Computed values

With PBE+D3(BJ), we obtain for the Cl_S defect in 2H-tantalum disulfide (Cl doping level: 6.25%) a unit-cell parameter a of 3.300 Å, a lattice constant c of 11.84 Å, a ⟨d⟩ from the doped site to its 3 NNs of 2.568 Å and a volumetric strain based on volume per atom of 0.729 %. Calculations on hcp silver(0001) [P6_3/mmc] (d_slab = 11.8 Å) with WC+SOC yield a calculated energy band gap of 0.00 eV. As measured, bulk Ag (Fm-3m) has a band gap of 0 eV (a metal, no gap).